Computed values

ZnYGaSe₂Te₂ [C2] was studied in TASK, where its electron effective mass equals 0.49 m_e.
Mg₂HfGeO₆ [R3] (under uniaxial strain of +2.4% in the [0001] direction) was studied in SCAN, where its hole mass (harmonic mean over directions) equals 1.543 m_e.
Within DFT (r2SCAN), Ir6Ge2Si [P-62m] (remark: without LO-TO splitting) is found to have a highest zone-center phonon of 341 cm-1.
Within PET-OMat-S (machine-learned potential), Zr₂W₂N₃ [C2/m] is found to have a volume of 12.5 Å³/atom.
TiTaO₄ [I4̄m2] was studied in CHGNet 0.3.0 (machine-learned potential), where its shear modulus (Hill average) equals 20.83 GPa, its Young's modulus (Hill average) equals 58.89 GPa, its elastic constant C11 equals 267.2 GPa, its elastic constant C12 equals 122.0 GPa, its elastic constant C13 equals 92.54 GPa and its elastic constant C33 equals 90.18 GPa.
Ni4Cu5Sn3 [P3m1] was studied in MACE-MPA-0 (machine-learned potential), where its lowest optical phonon at the zone centre (negative if imaginary) equals 35.27 cm⁻¹.
GeSnO₂Br₂ [P4mm] was studied in rev-vdW-DF2, where its formation energy equals -1.08 eV/atom.
Within DFT (PBEsol), Li₂MgTiS₄ [I4̄] is found to have a volume of 21.2 Å³/atom.
Within DFT (LDA), a sheet of Bi2O2ClBr (-1% biaxial strain in its plane) is found to have an electron affinity of 5.15 eV.
Ta₂Co [I4/mcm] (under uniaxial strain of -1.6% in the [001] direction) was studied in EAM (force field), where its energy relative to the unstrained cell equals 1.577 meV/atom and its uniaxial stress, positive in tension equals -2.013 GPa.
Within r2SCAN+rVV10, CuNCO [Cmcm] is found to have a volume of 12.4 Å³/atom.
TiNb₄N₅ [C2/m] was studied in PET-OMat-S (machine-learned potential), where its lowest optical phonon at the zone centre (negative if imaginary) equals 53.98 cm⁻¹.